Computed values

diamond cubic Si in Fd-3m, No. 227, point defect Ni_Si, charge -2, spin 1, about C3v symmetry, nucleus: Si with 1 Ni at 2.26 Å and 3 Si at 2.35 to 2.37 Å, 2.26 Å from the atom with the most spin, mean of 3 alike; PBEsol on HSE06 geometries; site spin magnetisation (Voronoi-cell integration): 0.160 electrons
wurtzite BeO in P63mc, P on O's site; HSE06 (remark: a further charge may be stable; not checked against measurements); q_max (stable charge states): 5 e; lowest stable charge state: -1 e
Hf3Sb in I-4, r2SCAN structure; HSE06; average carrier speed at the Fermi level: 2.48 ×10⁵ m/s
interstitial H in a stack of monoclinic HfO2(010) between Mo(110) electrodes with 5.6 more O per nm², 1.6 Å from the outermost electrode layer at interface 1, areal density 9.4×10¹³ cm⁻²; r2SCAN (remark: one site in one model); number of electrons transferred from the defect to the electrode (Bader): -0.31; nearest-neighbor distance of the H atom, to Mo: 1.81 Å; net atomic charge of H from Bader analysis: -0.50 e
m-HfO2(-111) fluorinated to 18.3 F per nm², etch step *HfF5 + *O + HF(g) + H2O(g) → *HfF5-F + *O-H + H2O(g) (HF splitting its H-F bond over HfF5 and O, with H2O as the proton's relay), 1.31 nm² surface cell; ωB97M-V//r²SCAN+rVV10 (remark: not checked against measurements; the surface is metastable, as it has a lower form); E_coads of both molecules before reaction (negative if bound): -1.77 eV
gas-phase dissociative electron attachment e⁻ + GaCl2(dmae) → GaCl2⁻ + dmae, dmae: 2-dimethylaminoethoxo; B2GP-PLYP-D3(BJ)//ωB97X-D3(BJ) (remark: not checked against measurements); E_th (thermochemical, 0 K): 1.99 eV
gaseous MoCl4(OtBu), name: (tert-butoxo)tetrachloromolybdenum; ωB97M-V without VV10//ωB97X-D3(BJ) (remark: not checked against measurements); mean static electronic polarizability volume α′: 23.7 Å³
the aqueous half-reaction [CeF2(H2O)6]²⁺ + e⁻ ⇌ [CeF2(H2O)6]⁺; PBE0-D3(BJ)/SMD//B3LYP-D4 with no outer waters and a literature proton hydration energy (remark: the same calculation in ωB97M-V/SMD missed its lab check; the method's mean absolute error on like measurements is 0.38 V); standard reduction potential vs. SHE: 1.50 V
MoCl5* + B* → MoCl4* + BCl* on Mo(321); harmonic transition-state theory on optB88-vdW//rev-vdW-DF2 (remark: the same calculation in rev-vdW-DF2 missed its lab check on barriers; the barrier may be far too high, as the path may not begin at the reactant's lowest pose; further bonds break past the saddle); log10(k_f/s⁻¹) at 200 °C, per site at unit coverages: 0.1; log10(k_f/s⁻¹) at 300 °C, per site at unit coverages: 2.3; log10(k_f/s⁻¹) at 400 °C, per site at unit coverages: 3.8; log10 of the backward rate constant in site⁻¹ s⁻¹ at 300 °C and unit coverages: -2.4
amorphous In-Ga-Zn oxide (In:Ga:Zn = 4:1:1), In atom (bonded to 5 O and 1 H; to 6 O without the defect; 2.20 Å from the defect) at an O vacancy holding one H (charge +1; as H on metal; the missing O was bonded to 2 In, 1 Ga and 1 Zn; nearest metals In at 2.1 Å, Ga at 2.1 Å, In at 2.2 Å, Zn at 2.4 Å and Zn at 3.4 Å); r2SCAN (remark: such values missed their lab check, which had only other elements; a learned potential made the glass); ¹¹⁵In quadrupole coupling C_Q (eQV_zz/h): -261 MHz; quadrupole asymmetry parameter η: 0.70
4H-SiC, point defect F_C, 4H, C(h) site, q = +1, F off-site after relaxation; r2SCAN; off-centre shift of fluorine relative to the lattice site: 0.79 Å
tetragonal NbAs in I4_1md, No. 109, unsupported 1.18-nm-thick nanosheet with (001) faces, made, 8-atomic-layer asymmetric slab, ordered F adsorption on the Nb-terminated top side at 8.3 × 10¹⁴ atoms/cm², 300 K, conduction along the high-conductance in-plane <100> axis; PBEsol on rescaled r²SCAN geometries (remark: not checked against measurements); ballistic conductance per unit width: 8.17 G₀/nm; ballistic electrical conductance divided by cross-section area: 0.542 ×10¹⁵ S/m²; per-area ballistic conductance ratio (G/A)/(G/A)_bulk: 9.97; conductivity ratio σ/σ_bulk assuming equal, constant relaxation times: 7.96; ballistic conductance normalized to the clean-film value in the same crystallographic direction: 1.32
isolated Rb⁰–Sn⁰ atom pair, lowest state found, referenced to the free atoms; scalar-relativistic Hartree-Fock (remark: not checked against measurements); potential energy of interaction with the atoms 2.2 Å apart: 4.556 eV; potential energy of interaction with the atoms 2.4 Å apart: 2.235 eV; potential energy of interaction with the atoms 2.6 Å apart: 0.741 eV; potential energy of interaction with the atoms 2.8 Å apart: -0.161 eV
SiMe3(NHSiMe3) adsorbed on bare α-quartz SiO2(0001), closed by siloxane bridges, undissociated, 0.70 molecules/nm²; ωB97M-V//r²SCAN+rVV10 (remark: not checked against measurements); adsorbate binding energy E_b (more negative = stronger binding): -0.57 eV
AlN(0001) with 75% of the surface Al atoms bearing NH2 and 25% bearing NH3, reaction N-H* + MoO2(acac)2 → N-MoO(OH)(acac)2* (MoO2(acac)2 = bis(acetylacetonato)dioxomolybdenum), 1.00 nm² supercell; optB88-vdW//r²SCAN+rVV10 (remark: not checked against measurements; other bonds change too; the polar slab has an unscreened field); ΔE_rxn (separated reactants → adsorbed products, surface annealed): -0.81 eV
amorphous InGaZnO4, In atom (with a share of the trapped electrons; neighbours O at 2.06, 2.22, 2.28 and 2.31 Å; nearest metal Ga at 2.62 Å; 1.58 Å from the defect) at an O vacancy (charge 0; the missing O was bonded to 2 In and 2 Ga; nearest metals In at 1.6 Å, Ga at 2.0 Å, Ga at 2.4 Å, In at 2.6 Å and Zn at 2.9 Å); r²SCAN ΔSCF (remark: not checked against measurements; a learned potential made the glass); XPS chemical shift ΔE_b of the In 3d level relative to its mean in the defect-free film: -0.27 eV